Ti–O bond cleavage in Ti(OH)3-OTi(OH)3 (a cluster model of TiO2) by NH3 in aqueous solution (pathway with the entering group first bound to the metal, at 1 M etchant with 3 more explicit waters) was studied in LC-ωPBE-D3(BJ)/SMD//B3LYP-D4 (remark: this method missed its lab check; includes the metal's uptake of water; the metal may hold too few waters; forms with a further bridge, which can be much lower, were left out), where its Gibbs energy of the product complex relative to the separated reactants (25 °C) equals 36.3 kJ/mol.

Within rev-vdW-DF2, substitutional In on the Si site 3.5 Å below the Ni-terminated δ-Ni2Si(100) surface (cell edges b₀ < a₀ < c₀) is found to have a height of In above the clean surface's top atoms of -3.46 Å, a displacement of In from the lattice site of 0.07 Å, a distance from In to the nearest Ni of 2.45 Å, a Bader charge of In of 0.43 e and a largest displacement of a host atom of 0.31 Å.

Within ωB97M-V//r2SCAN+rVV10, NH3 on hydroxylated h-La2O3(0001) (10.0 OH/nm²) (coverage 0.83 × 10¹⁴ cm⁻², molecular state) (remark: not checked against measurements; one of several forms of this termination; the surface is metastable, as it has a lower form; a bond of the surface opens) is found to have an adsorption energy (negative if bound) of -0.64 eV.

Within CCSD(T)//PBE0-D3(BJ), the gas-phase reaction Mg(NEtMe)2 + H2O → Mg(NEtMe)(OH) + HNEtMe (remark: not checked against measurements) is found to have a reaction enthalpy at 298 K of -59.8 kJ/mol.

Within rev-vdW-DF2, Ta(HBr)(NH)Br adsorbed on N-terminated ε-TaN(10-11) is found to have a shortest bond from adsorbate Ta to surface N of 2.10 Å, a shortest bond from adsorbate Ta to surface Ta of 2.73 Å, a shortest bond from adsorbate Br to surface Ta of 2.74 Å, a shortest bond from adsorbate N to surface Ta of 2.16 Å, a longest Ta-Br bond length within the adsorbate of 2.68 Å and a Br-H bond length within the adsorbate of 1.51 Å.

Mn on Si's site in beta-Si3N4 (space group P63/m) (in its lowest form at each charge) was studied in r2SCAN (remark: not checked against measurements), where its relaxation volume (charge -2, Fermi level at the valence band top) equals 11.6 Å³ and its relaxation volume (charge -2, Fermi level at the conduction band bottom) equals 7.0 Å³.

Within PBEsol + Landauer transport, the (21-33) twin boundary in WC-type MoP (remark: the same calculation in r2SCAN missed its lab check on pure metals' clean boundaries) is found to have a specific resistance of 2.10 fΩ m², a mean electron reflection probability of 59.9 % and a Landauer conductance per area of 0.2857 ×10¹⁵ S/m².

a tetragonal P4mm PbTiO3(001) ferroelectric capacitor with Pt(001) electrodes under short-circuit boundary conditions (17 cation planes thick, ending in PbO, fcc Pt strained to fit the film, abrupt single-domain model, with La in place of all the outermost cations at its top interface, at the top electrode) was studied in LDA on r2SCAN+rVV10 geometries (remark: the same calculation in r2SCAN+rVV10 missed its lab check; carriers spilled into the film in r2SCAN+rVV10, so barriers and fields reflect a pinned band edge, not the interface; a band edge is near the Fermi level in r2SCAN+rVV10, so carriers may spill into the film; includes any change in the interface's bonding), where its change in the electron barrier on polarization switching (pointing away from the electrode minus toward it) equals 1.87 eV.

the reaction Rh(MeCp)(chd)(g) + 33/2 H2(g) → Rh(s) + 12 CH4(g) (chd: 1,3-cyclohexadiene) was studied in CCSD(T) with measured sublimation enthalpies, where its reaction enthalpy at 298 K equals -11.52 eV.

Within r2SCAN+rVV10, one cesium atom on an unsupported, defect-free monolayer of 1H-WS2 (remark: not checked against measurements) is found to have a barrier to pass through the sheet from where it lands of 15.33 eV and a barrier to pass through the sheet from its deepest site of 15.35 eV.

Within rev-vdW-DF2, the reaction AlH(CH3)2Cl* + Ti(CH3)Cl2* → Al(CH3)2Cl* + TiH(CH3)Cl2* on Al-terminated γ-TiAl(110) (remark: this method missed its lab check; a bond is so stretched that an adsorbate may be little more than its pieces; the saddle is only one stage's, and another may be higher; the barrier may be far too high, as the path may not begin at the reactant's lowest pose; the path may not begin at the reactant's pose; DFT didn't follow the whole path) is found to have an activation barrier from the separately adsorbed reactants of 0.31 eV.

Within r2SCAN, wurtzite AlN with Mg on 16.7% of the cation sites and Zr on 16.7% of the cation sites ((0001) film at +2% biaxial strain, one quasi-random Al32Mg8Zr8N48 cell) (remark: not checked against measurements) is found to have a static permittivity perpendicular to c (at fixed strain) of 9.76 and a static permittivity along c (at fixed strain) of 14.21.

cyclo[CCH(O)CH2CH2CCHCH2CH]_ad → CCHCH2CHCCH2CH2CHO_ad on the (0001) surface of Ru was studied in optB88-vdW//rev-vdW-DF2 (remark: the same calculation in rev-vdW-DF2 missed its lab check), where its activation barrier from the adsorbed reactant equals 0.48 eV.

Within r2SCAN, F migration by the vacancy mechanism in HfO2 (space group Pca21) (path: the lowest for long-range travel along one line, on O's site, paired with a vacancy of O, charge +3) (remark: the pair may not be bound; not checked against measurements) is found to have a migration barrier of 0.61 eV.

Within r2SCAN+rVV10, the ligand transfer F* + TiCl4 → Cl* + TiFCl3, which hands Cl to a top Zr atom (originally bonded to 6 F) on β-ZrF4(100) surface (1.54 nm² slab cell) (remark: this method missed its lab check on barriers; a higher saddle may lie on the way; a lower path may exist; the saddle may be that of another motion) is found to have an activation barrier (from the adsorbed state) of 0.45 eV, a transition-state energy (relative to the separated reactants) of -0.52 eV, a reverse barrier (from the adsorbed products) of 0.08 eV and an overall barrier (largest rise from any state to a later one, desorption included) of 1.01 eV.

Ti(NMe2)4 adsorbed on bare amorphous InGaZnO4 (coverage 0.86 per nm², reacted: split into TiC6H18N3 (on O and Zn) and C2H6N (on Ga), 1 Ti-N bond opened) was studied in HSE06-D3//r2SCAN+rVV10 (remark: not checked against measurements; one small patch, and a learned potential made the glass; other products may be lower), where its reactive adsorption energy from the gas (negative if exothermic) equals -3.97 eV.